First-principles data

Formula & Space group & System & Theory & Remark & Result \\
\hline
2H AlCu$_{3}$ martensite & - & averaged over crystallographic orientations, no grain boundaries, Fuchs-Sondheimer p = 0, b > a & RPBE + a Boltzmann size-effect model & not checked against measurements; its bulk resistivity comes from a calculation that missed its lab check & thin-film resistivity at 295 K (5 nm thick) 12.4 μΩ cm; thin-film resistivity at 295 K (10 nm thick) 8.93 μΩ cm; thin-film resistivity at 295 K (20 nm thick) 7.00 μΩ cm; thin-film resistivity at 295 K (50 nm thick) 5.78 μΩ cm \\
AgPd$_{5}$P & P4/mmm & Fuchs–Sondheimer p = 0, no grain-boundary scattering, averaged over orientations & r2SCAN + a Boltzmann size-effect model & not checked against measurements; its bulk resistivity comes from a calculation that missed its lab check & thin-film resistivity at 295 K (5 nm thick) 21.8 μΩ cm; thin-film resistivity at 295 K (10 nm thick) 15.9 μΩ cm; thin-film resistivity at 295 K (20 nm thick) 12.7 μΩ cm; thin-film resistivity at 295 K (50 nm thick) 10.6 μΩ cm \\
Heusler InNi$_{2}$Mg & - & (111) single crystal, transport along [10-1], fully diffuse surface scattering (p = 0) & r2SCAN + a Boltzmann size-effect model & not checked against measurements; its bulk resistivity comes from a calculation that missed its lab check & thin-film resistivity at 295 K (5 nm thick) 14.8 μΩ cm; thin-film resistivity at 295 K (10 nm thick) 10.7 μΩ cm; thin-film resistivity at 295 K (20 nm thick) 8.52 μΩ cm \\
ScNiAl$_{2}$ & Cmcm & (101) single crystal, in-plane transport perpendicular to [10-1], fully diffuse surface scattering (p = 0) & r2SCAN + a Boltzmann size-effect model & not checked against measurements; its bulk resistivity comes from a calculation that missed its lab check & thin-film resistivity at 295 K (5 nm thick) 31.7 μΩ cm; thin-film resistivity at 295 K (10 nm thick) 26.7 μΩ cm; thin-film resistivity at 295 K (20 nm thick) 23.9 μΩ cm \\
Os$_{2}$LaSi$_{2}$ & I4/mmm & (111) single crystal, transport along [1-10], fully diffuse surface scattering (p = 0) & r2SCAN + a Boltzmann size-effect model & not checked against measurements; its bulk resistivity comes from a calculation that missed its lab check & thin-film resistivity at 295 K (5 nm thick) 43.6 μΩ cm; thin-film resistivity at 295 K (10 nm thick) 35.5 μΩ cm; thin-film resistivity at 295 K (20 nm thick) 31.1 μΩ cm \\
aluminium diboride (AlB$_{2}$) & P6/mmm & (11-20) single crystal, in-plane transport perpendicular to [0001], fully diffuse surface scattering (p = 0) & r2SCAN + a Boltzmann size-effect model & not checked against measurements; its bulk resistivity comes from a calculation that missed its lab check & thin-film resistivity at 295 K (5 nm thick) 8.88 μΩ cm; thin-film resistivity at 295 K (10 nm thick) 7.16 μΩ cm; thin-film resistivity at 295 K (20 nm thick) 5.96 μΩ cm \\
In$_{2}$Pt & Fm-3m & (110) single crystal, transport along [1-10], fully diffuse surface scattering (p = 0) & r2SCAN + a Boltzmann size-effect model & not checked against measurements; its bulk resistivity comes from a calculation that missed its lab check & thin-film resistivity at 295 K (5 nm thick) 11.2 μΩ cm; thin-film resistivity at 295 K (10 nm thick) 8.75 μΩ cm; thin-film resistivity at 295 K (20 nm thick) 7.26 μΩ cm \\
β-WB & Cmcm & (101) top surface, current in that plane and perpendicular to [10-1], single crystal with fully diffuse surfaces & r2SCAN + a Boltzmann size-effect model & not checked against measurements; its bulk resistivity comes from a calculation that missed its lab check & thin-film resistivity at 295 K (5 nm thick) 20.0 μΩ cm; thin-film resistivity at 295 K (10 nm thick) 16.1 μΩ cm; thin-film resistivity at 295 K (20 nm thick) 14.1 μΩ cm \\